Task: estimate the PBE result for cubic CrMo3 [#225].
Answer: calculated band gap 0.00 eV

Measurements on BN (F-43m) find a band gap of 6.4 eV (zincblende, 300 K, indirect).
Q: What does GW (G₀W₀@PBE) give for c-boron nitride?
A: The calculated band gap is 6.14 eV.